{"compound": "rhombohedral Zr6CBi", "space_group": "R-3, #148", "method": "DFT (r2SCAN)", "density [g/cm³]": 7.445, "mean distance to the nearest neighbour [Å]": 2.381, "lattice constant a [Å]": 8.791, "lattice constant c [Å]": 7.682, "mean distance from the Bi site to its 12 nearest neighbours [Å]": 3.237}
{"compound": "trigonal Mg3Hg5S7Se", "space_group": "P3m1, #156", "method": "DFT (r2SCAN)", "density [g/cm³]": 5.679, "mean distance to the nearest neighbour [Å]": 2.516, "lattice constant a [Å]": 4.149, "lattice constant c [Å]": 27.05, "mean distance from the Mg site to its 4 nearest neighbours [Å]": 2.483}
{"compound": "tetragonal PtPd2Cu9 intermetallic", "space_group": "I4/mmm, #139", "system": "I4/mmm site ordering, fraction of unlike pairs = 67%", "method": "DFT (r2SCAN)", "density [g/cm³]": 10.87, "mean distance to the nearest neighbour [Å]": 2.600, "lattice constant a [Å]": 5.204, "lattice constant c [Å]": 22.11}
{"compound": "orthorhombic Cu3AsSe4", "space_group": "Pmn21, #31", "method": "DFT (PBEsol)", "density [g/cm³]": 5.751, "mean distance to the nearest neighbour [Å]": 2.369, "lattice constant a [Å]": 7.778, "lattice constant b [Å]": 6.712, "lattice constant c [Å]": 6.431, "mean distance from the Se site to its 4 nearest neighbours [Å]": 2.390, "experiment": "Cu3AsSe4 (I-42m): density = 5.61 g/cm³"}
{"compound": "tetragonal TiCoIrPt intermetallic", "space_group": "P4222, #93", "method": "DFT (r2SCAN)", "density [g/cm³]": 14.28, "mean distance to the nearest neighbour [Å]": 2.590, "lattice constant a [Å]": 6.343, "lattice constant c [Å]": 5.713, "mean distance from the Pt site to its 8 nearest neighbours [Å]": 2.697}
{"compound": "cinnabar-type HgTe", "method": "r²SCAN+D3(BJ)", "density [g/cm³]": 8.721, "mean distance to the nearest neighbour [Å]": 2.723, "lattice constant a [Å]": 4.580, "lattice constant c [Å]": 10.32, "mean distance from the Te site to its 2 nearest neighbours [Å]": 2.723, "experiment": "HgTe (zincblende, F-43m): density = 8.12 g/cm³ (calculated from unit cell)"}
{"compound": "rhombohedral Sc4RhCu2Sn intermetallic", "space_group": "R-3m, #166", "method": "DFT (r2SCAN)", "density [g/cm³]": 5.968, "mean distance to the nearest neighbour [Å]": 2.759, "lattice constant a [Å]": 4.697, "lattice constant c [Å]": 23.08, "mean distance from the Sn site to its 14 nearest neighbours [Å]": 3.116}
{"compound": "tetragonal yttrium palladium antimonide (YPdSb2)", "space_group": "P4/nmm, #129", "method": "DFT (PBEsol)", "density [g/cm³]": 8.060, "mean distance to the nearest neighbour [Å]": 2.915, "lattice constant a [Å]": 4.382, "lattice constant c [Å]": 9.417, "mean distance from the Y site to its 12 nearest neighbours [Å]": 3.207}
{"compound": "orthorhombic La3Mg5ScGa6 intermetallic", "space_group": "F222, #22", "method": "DFT (PBEsol)", "density [g/cm³]": 4.904, "mean distance to the nearest neighbour [Å]": 2.756, "lattice constant a [Å]": 6.220, "lattice constant b [Å]": 11.69, "lattice constant c [Å]": 18.65, "mean distance from the Mg site to its 8 nearest neighbours [Å]": 2.945}
{"compound": "NbB12", "space_group": "Fm-3m", "method": "DFT (r2SCAN)", "density [g/cm³]": 3.738, "mean distance to the nearest neighbour [Å]": 1.744, "lattice constant a [Å]": 7.341, "mean distance from the Nb site to its 24 nearest neighbours [Å]": 2.725}
{"compound": "tetragonal neptunium sulfide (Np2S5)", "space_group": "P42/nmc, #137", "method": "DFT (PBEsol)", "density [g/cm³]": 8.364, "mean distance to the nearest neighbour [Å]": 2.565, "lattice constant a [Å]": 5.067, "lattice constant c [Å]": 9.813, "mean distance from the S site to its first shell of neighbours [Å]": 2.720}
{"compound": "cubic Re3Ir intermetallic", "space_group": "Pm-3m, #221", "system": "-1% (001) biaxial strain", "method": "DFT (r2SCAN)", "density [g/cm³]": 21.64, "mean distance to the nearest neighbour [Å]": 2.712, "shortest distance from Re to its first shell of neighbours [Å]": 2.712, "longest distance from Re to its first shell of neighbours [Å]": 2.741, "strain normal to the (001) plane [%]": 1.076}